Calculated properties

We ran optB86b-vdW on r²SCAN geometries on vacancy-mediated migration of iron in AlOs (Pm3̄m) (substituting for Al, as a complex with a vacant Al site) (remark: the same calculation in r2SCAN missed its lab check) and found that its extrinsic diffusion activation energy (fixed vacancy concentration) is 4.07 eV.